Within DD-r²SCAN, a substitutional Rh impurity at the Hf site (Rh$_\text{Hf}$) in monoclinic HfO$_2$ in P2$_1$/c, #14 (energetically preferred configuration in each charge state) (remark: the spin is unsure; the supercell may bias an open shell's anisotropy; not checked against measurements) is found to have an algebraically smallest eigenvalue of P$_{ij}$, the elastic dipole tensor, in the +1 charge state with E$_F$ at the valence-band edge (positive if the crystal expands) of -13.7 eV, a middle of the three eigenvalues of the elastic dipole P, charge state q = +1, Fermi level pinned at the VBM, P > 0 for expansion of -3.1 eV and a maximum principal elastic dipole, charge +1, E$_F$ − E$_{VBM}$ = 0 (positive for expansion) of 5.8 eV.
Co on Al's site in theta-CuAl2 in I4/mcm was studied in RPBE (remark: not checked against measurements), where its P$_{min}$, lowest principal value of the elastic dipole tensor P$_{ij}$ (P > 0 for expansion) equals -7.6 eV, its middle principal value of the elastic dipole tensor P$_{ij}$ (positive = expands the crystal) equals -3.5 eV and its largest principal value of the elastic dipole tensor (positive for lattice expansion) equals -2.1 eV.